Computed values

r²SCAN+rVV10 with HSE06 band edges gives the lanthanum indate (110)/tungsten diselenide (0001) interface a hole barrier from LaInO3 into WSe2 of -1.70 eV and an electron barrier from WSe2 into LaInO3 of 1.23 eV. r²SCAN+rVV10 predicts that P63/mmc Ti2AlN(0001) on P63mc CdSe(0001)B, fit 2 has a minimum distance across the interface d_min of 2.54 Å and a dipole-induced potential shift at the interface of -0.0857 eV. r²SCAN+rVV10 with HSE06 band edges gives cobalt(0001)/yttrium oxyfluoride (0001) (rhombohedral oxyfluoride structure) an electron injection barrier of 3.08 eV. HSE06 with r²SCAN's spin-orbit shift predicts that the phosphorene/lead iodide vdW heterojunction has a computed band gap Eg of PbI2 of 2.54 eV and a computed band gap Eg of phosphorene of 1.55 eV.